crystal	theory	remark	adatom adsorption energy, E_ads = E(slab+atom) − E(slab) − E(atom) [eV]
single Cu adatom on one layer of pseudomorphic Al on Ru(0001)	PBEsol	the same calculation in r2SCAN+rVV10 missed its lab check on metal adatoms; the added element's arrangement is assumed	-3.107
Si monomer on Mo(110)	RPBE	not checked against measurements	-5.143
single Co adatom on one layer of pseudomorphic Ni on Cu(100)	PBEsol	the same calculation in r2SCAN+rVV10 missed its lab check on metal adatoms; the added element's arrangement is assumed	-5.182
isolated Mo adatom on W(110) whose top layer contains Co at a fraction of 1/4	r2SCAN+rVV10	this method missed its lab check on metal adatoms; the added element's arrangement is assumed	-5.303
adsorbed Cu monomer on Ir(111) stretched biaxially by 3%	r2SCAN+rVV10	this method missed its lab check on metal adatoms; the program warned about an electronic state	-3.778
Cu monomer on Al(100)	RPBE	the same calculation in r2SCAN+rVV10 missed its lab check on metal adatoms	-3.135
one Ni atom adsorbed on the Ta-terminated side of a clean θ-TaN(0001) slab	RPBE	the same calculation in r2SCAN+rVV10 missed its lab check on metal adatoms	-4.559
a single Ru adatom on Ta(110) with Ir in a quarter of its top layer	RPBE	the same calculation in r2SCAN+rVV10 missed its lab check on metal adatoms; the added element's arrangement is assumed	-5.788
a single Rh adatom on Rh(111) with Bi in a quarter of its top layer	PBEsol	the same calculation in r2SCAN+rVV10 missed its lab check on metal adatoms; the added element's arrangement is assumed	-4.738
single aluminum adatom on bare TiN(111) ending in Ti	rev-vdW-DF2	the same calculation in r2SCAN+rVV10 missed its lab check on metal adatoms	-3.577
individual iridium atom adsorbed on Si(111) whose outermost atoms are each terminated by one hydrogen atom	r2SCAN+rVV10	this method missed its lab check on metal adatoms; it lies within the top layers, so is no ordinary adatom; may depend on the cell and k-mesh	-5.586
lone tungsten adatom on monolayer MoS2	r2SCAN+rVV10	this method missed its lab check on metal adatoms; the adatom is metastable, as it's lower once it enters or rearranges the surface	-1.880